| formula | space group | theory | result |
|---|---|---|---|
| Ge₃AsP₂ | C2/m | hybrid DFT (HSE06) | calculated least direct gap 1.24 eV; calculated band gap with spin-orbit coupling 1.08 eV |
| Hf2ON2 | P1 | hybrid DFT (HSE06) | calculated least direct gap 3.25 eV; calculated band gap with spin-orbit coupling 3.16 eV; calculated least direct gap with spin-orbit coupling 3.25 eV |
| Bi₂FeAlO₆ | R3 | hybrid DFT (HSE06) | calculated least direct gap 3.50 eV; calculated band gap with spin-orbit coupling 3.31 eV |
| Na₂AmAtO₆ | R3̄ | hybrid DFT (HSE06) | calculated least direct gap 1.71 eV |
| MnIn₂IO₈ | Cmmm | hybrid DFT (HSE06) | calculated least direct gap 2.61 eV; calculated band gap with spin-orbit coupling 2.46 eV |
| Al3CrO6 | Pc | GW (G0W0@r²SCAN) | calculated least direct gap 5.06 eV; calculated band gap with spin-orbit coupling 5.03 eV; quasiparticle weight at valence top 0.74; quasiparticle weight at conduction bottom 0.75 |
| BaCu2SiSe3S | P1 | hybrid DFT (HSE06) | calculated least direct gap 2.13 eV; calculated band gap with spin-orbit coupling 2.12 eV |
| C₁₃H₈CuN₇S | P2₁/m | hybrid DFT (HSE06) | calculated least direct gap 1.35 eV; calculated band gap with spin-orbit coupling 1.35 eV |
| Ca₂BeMnO₅ | Cmc2₁ | hybrid DFT (HSE06) | calculated least direct gap 3.35 eV |
| NiAsO₄ | I4₁md | hybrid DFT (HSE06) | calculated least direct gap 1.55 eV |
| CrAsSe3 | Pnma | hybrid DFT (HSE06) | calculated least direct gap 1.07 eV |
| La₃BiO₇ | Cmcm | hybrid DFT (HSE06) | calculated least direct gap 2.99 eV; calculated band gap with spin-orbit coupling 2.76 eV; calculated least direct gap with spin-orbit coupling 3.01 eV |
| C₁₅H₁₀ClNOS₂ | P1̄ | hybrid DFT (HSE06) | calculated least direct gap 3.44 eV; calculated band gap with spin-orbit coupling 3.39 eV |
| CaV2(P2O7)2 | P-1 | hybrid DFT (HSE06) | calculated least direct gap 3.14 eV |
| RbCd₄AsP₂ | R3̄m | hybrid DFT (HSE06) | calculated least direct gap 0.53 eV; calculated band gap with spin-orbit coupling 0.47 eV; calculated least direct gap with spin-orbit coupling 0.47 eV |
| Sr₃Sb₂ (tristrontium diantimonide) | P3̄m1 | hybrid DFT (HSE06) | calculated least direct gap 1.32 eV; calculated band gap with spin-orbit coupling 0.94 eV; calculated least direct gap with spin-orbit coupling 1.28 eV |
| As₂O₂Cl₆ | P2₁/c | r²SCAN+rVV10 | calculated least direct gap 3.10 eV |
| CaPb₂SnBr₈ | P2/m | hybrid DFT (HSE06) | calculated least direct gap 3.47 eV; calculated band gap with spin-orbit coupling 2.58 eV; calculated least direct gap with spin-orbit coupling 2.93 eV |
| K₂EuWO₄(PO₄) | Ibca | hybrid DFT (HSE06) | calculated least direct gap 3.54 eV |
| Li₂Tl₂PaSe₄ | C2/m | hybrid DFT (HSE06) | calculated least direct gap 2.07 eV |
| Rb2CeBiSe4 | P2/m | hybrid DFT (HSE06) | calculated least direct gap 2.55 eV |
| NaAgInF₆ | P4₂nm | hybrid DFT (HSE06) | calculated least direct gap 2.50 eV |
| Na₂SrZrF₈ | I4̄ | hybrid DFT (HSE06) | calculated least direct gap 8.55 eV; calculated band gap with spin-orbit coupling 8.54 eV |
| Na₂Sc₂RuO₆ | C2/m | hybrid DFT (HSE06) | calculated least direct gap 2.33 eV |